First-principles data

Within r2SCAN+D3(BJ)+SOC, a (11-20)-oriented CsHgInCl6 surface in #149 (10.1 Å film) (remark: doubtful: it includes the strain energy of another functional's geometry) is found to have a surface energy of 0.19 J/m².
Within MACE-MPA-0 (machine-learned potential), a (010)-oriented C54 RuAl2 surface (6.0 Å film) is found to have a surface energy of 2.01 J/m².
Within GGA-PBEsol, a (11-20)-oriented RbSmSe2 surface in #166 (4.3 Å film) is found to have a surface energy of 0.48 J/m².
a (100)-oriented Ca2Pd2Bi surface in #127 (11.6 Å film) was studied in PET-MAD-S 1.6 (machine-learned potential), where its surface energy equals 0.85 J/m².
a (11-20)-oriented B5PAs3Sb surface in #160 (3.4 Å film) was studied in PET-OMat-S (machine-learned potential), where its surface energy equals 0.97 J/m².
Within PET-OMat-S (machine-learned potential), the (100) surface of CoPdNi in C2/m (15.9 Å film) is found to have a surface energy of 1.75 J/m².
Within MACE-MPA-0 (machine-learned potential), a (010)-oriented In2Al3PAs4 surface in #8 (4.1 Å film) is found to have a surface energy of 0.51 J/m².
Within GGA-PBEsol, a (100)-oriented CeCoGe3 surface in #107 (4.3 Å film) is found to have a surface energy of 1.26 J/m².
Within SG4, a (10-10)-oriented Pd6AlSn2 surface in #189 (12.1 Å film) (remark: doubtful: it includes the strain energy of another functional's geometry) is found to have a surface energy of 1.45 J/m².
Within WC, the (001) surface of PdAgF4 in P21/c (11.2 Å film) (remark: doubtful: it includes the strain energy of another functional's geometry) is found to have a surface energy of 0.39 J/m².
Within HSE06 hybrid DFT, a (111)-oriented ZrCd3 surface in #221 (15.0 Å film) (remark: doubtful: it includes the strain energy of another functional's geometry) is found to have a surface energy of 1.09 J/m².
Within r2SCAN meta-GGA, a (110)-oriented Pb4Se3Te surface in #123 (9.3 Å film) is found to have a surface energy of 0.26 J/m².